Simulation summary

Crystal, Symmetry, Case, expt., Functional, Result
Cs₂Li₂Se₄Zr, C222, -, -, r2SCAN+rVV10, formation energy -1.54 eV atom⁻¹
kyawthuite (BiO₄Sb), -, -, -, r2SCAN+rVV10, wavenumber of the lowest optical phonon at the Γ point 59 cm^-1; ω_max(Γ) with LO–TO splitting 776 cm^-1
CrF₂, Cmce, -, CrF2 (P21/c): formation enthalpy -778 kJ/mol (298 K), r2SCAN+U, formation energy -2.66 eV atom⁻¹
BaI₄Sr, Pm, -, -, r2SCAN+rVV10, mean atomic volume 39.2 Å^3/atom
W2Al, P-3m1, no spin, -, GGA-PBE, formation energy 0.00 eV atom⁻¹
F₆Rb₂Ru, P3̄m1, -, -, GGA-PBE, mean atomic volume 17.7 Å^3/atom
Br₆RbW, C2/c, -, -, r2SCAN+U+rVV10, density 5.04 g/cm3; energy above the lowest-energy combination of other phases 2 meV per atom
Na2CoS2, Ibam, -, -, r²SCAN, mean atomic volume 20.2 Å^3/atom
Zr2Re3Ru, P63/mmc, -, -, GGA-PBE, mean atomic volume 17.3 Å^3/atom
Ga₂Mg₂O₅, Cm, -, -, r²SCAN, formation energy -2.43 eV atom⁻¹
IrNaPdZn₃, P6̄m2, -, -, r²SCAN, density 8.48 g/cm3; energy above the lowest-energy combination of other phases 101 meV per atom; crystal binding energy relative to isolated atoms 3.03 eV atom⁻¹; DOS(EF) 0.27 per eV per atom
F₄V, P2₁/c, -, -, r2SCANh, "maximum local magnetic moment 0.75 μ_B; μ_0M_s 0.00 T; lowest energy among non-FM spin configurations, referenced to FM -10 meV per magnetic atom"
Ba3MgN, P63/mmc, -, -, r2SCAN+rVV10, "maximum local magnetic moment 0.03 μ_B; μ_0M_s 0.02 T; unsigned degree of spin polarisation at EF 23 %; lowest energy among non-FM spin configurations, referenced to FM 32.1 meV per magnetic atom"
NaCa2LaS4, I4/mmm, -, -, HSEsol, net spin moment 0.00 μB per atom
Co₂Fe₅Si, Fm3̄m, -, -, r²SCAN, "maximum local magnetic moment 2.92 μ_B; μ_0M_s 2.07 T; unsigned degree of spin polarisation at EF 13 %; lowest energy among non-FM spin configurations, referenced to FM 243 meV per magnetic atom"
Ge₃O₁₀Ti₂, Cm, -, -, r²SCAN, crystal binding energy relative to isolated atoms 5.69 eV atom⁻¹